Computed values

| Compound | Symmetry | Case | Functional | d_min(P-Ta) [Å] | Distance between the P atom and the closest Ta site of the perfect lattice [Å] |
|---|---|---|---|---|---|
| Ta | Im-3m | interstitial P, most stable site, P next to 6 Ta | r²SCAN | 2.26 | 1.65 |